Calculated properties

We ran GGA-PBEsol on the (100) surface plane of FeF2 (iron difluoride) [#12] (7.7 Å film) (remark: not the ground state) and found that its magnetic moment is 1.33 μB per atom.